Calculated properties

| Compound | Case | Functional | Remark | Preferred charge state for a Fermi level at the valence band top of amorphous In<sub>2</sub>O<sub>3</sub> [e] | Thermodynamically stable charge state for E<sub>F</sub> at the a-In<sub>2</sub>O<sub>3</sub> CBM [e] |
|---|---|---|---|---|---|
| V_O + NH complex near the a-HfO<sub>2</sub>/a-In<sub>2</sub>O<sub>3</sub> interface | distance from interface 1 into the amorphous In<sub>2</sub>O<sub>3</sub>: 0.6 Å | HSE06 | one site in one model; shallow levels aren't counted; the passivant doesn't stay bonded at the defect; includes a wider rearrangement of the stack | 4 | 0.00 |